Task: estimate the r2SCAN+rVV10 result for Ca4GeTe5 (R-3m, rhombohedral).
Answer: net magnetic moment μ 0.0 μB/atom

Task: estimate the r2SCAN+U result for CuPtO2 (Pmna, orthorhombic) (temperature: 300) (remark: without scattering by spins).
Answer: phonon thermal conductivity κ_ph in the direction where it is highest, from the Boltzmann equation with r2SCAN+U at 300 K 57.20 W/mK, r2SCAN+U BTE mean phonon thermal conductivity at 300 K neglecting phonon-isotope scattering 52.42 W/mK, a-axis lattice thermal conductivity κ_lat at 300 K (r2SCAN+U, phonon BTE) 57.20 W/mK, lattice contribution to the thermal conductivity along b at 300 K (Peierls–Boltzmann equation, r2SCAN with a Hubbard U correction) 41.65 W/mK and c-axis lattice thermal conductivity at 300 K from the Boltzmann transport equation with r2SCAN+U 54.93 W/mK

Q: What does Boltzmann equation in PET-MAD, on a structure that the potential relaxed and DFT didn't give for LiGa2SnSb (R3m, rhombohedral) (temperature: 300)?
A: The average phonon linewidth as a percentage of frequency at 300 K from a BTE calculation with a machine learning potential (MLP) is 1.31 %, the fractional contribution of the wave-like channel to κ_ph at T = 300 K from the BTE using a machine-learning potential (MLP) is 0.77 %, the proportion of heat-carrying phonon scattering due to 4-phonon interactions at 300 K (Peierls-Boltzmann equation, machine-learning force field) is 11.9 % and the Λ_50 at 300 K (phonon BTE, MLIP) is 48.3 nm.

Task: estimate the r2SCAN+rVV10 result for Zn2CoS3 (I-4m2).
Answer: theoretical energy gap 1.4 eV

Task: estimate the DFT (r2SCAN) result for VO (Pmmn).
Answer: bulk elastic modulus 187 GPa

Task: estimate the DFT (r2SCAN) result for silver zinc tin sulfide (I-42m, tetragonal).
Answer: r2SCAN phonon thermal conductivity in the a direction at 300 K from Boltzmann transport theory 1.58 W/mK, κ_lat,b (300 K, BTE, r2SCAN) 1.58 W/mK, r2SCAN BTE lattice thermal conductivity along c at 300 K 0.84 W/mK, Λ at κ_cum/κ_L = 0.5 (r2SCAN phonon BTE, 300 K) 7.4 nm, isotope-pure κ_ph at T = 300 K, averaged over directions (BTE, r2SCAN) 1.34 W/mK and proportion of heat-carrying phonon scattering due to four-phonon interactions in an r2SCAN BTE calculation at 300 K 31.8 %

Task: estimate the hybrid DFT (HSE06) result for CuB3SeS3 (C2/m, monoclinic).
Answer: theoretical minimum direct energy gap 1.26 eV

Task: estimate the r2SCAN+rVV10 result for AgNbO3 (Pbcm).
Answer: elastic shear modulus 51 GPa and elastic modulus (E) 137 GPa

Q: What does DFT (r2SCAN) give for CeFeCo3Cu (P-6m2, hexagonal)?
A: The volume per atom is 14 Å3/atom.

Q: What does DFT (r2SCAN) give for ScZr4N4 (I4/m, tetragonal)?
A: The density ρ is 6.41 g/cm³, the decomposition energy (negative if stable) is 44 meV/atom, the crystal binding energy relative to isolated atoms is 6.88 eV per atom and the Fermi-level density of states is 0.37 per eV per atom.

Task: estimate the r2SCAN+rVV10 result for Al3AsSe2S (Cm, monoclinic).
Answer: volume per atom 24 Å3/atom

Task: estimate the HSE06, on the structure from r2SCAN+U, of the electrons alone, at long wavelengths result for CaFeSbO5 (C2/c, monoclinic).
Answer: optical birefringence 0.105 and n 1.922

Q: What does DFT (r2SCAN) give for Ta2Os3IrZn2 (Pn-3m, cubic)?
A: The ΔE_f is -0.3 eV per atom.

Q: What does hybrid DFT (HSE06) give for Na3Li3Lu4O9 (Cm, monoclinic)?
A: The ε_inf is 3.11, the lowest zone-center optical phonon frequency is 40 cm⁻¹ and the frequency of the highest optical mode at the Γ point (LO–TO splitting included) is 749 cm⁻¹.

Q: What does DFT (r2SCAN) give for Co3RuB4 (Pm)?
A: The elastic shear modulus is 126 GPa and the elastic modulus (E) is 330 GPa.

Measurements on PtS2 (P-3m1) find a formation enthalpy of -109.16 kJ/mol (298 K).
Q: What does vdW-DF-cx give for PtS2 (P2/m)?
A: The ΔE_f is -0.2 eV per atom.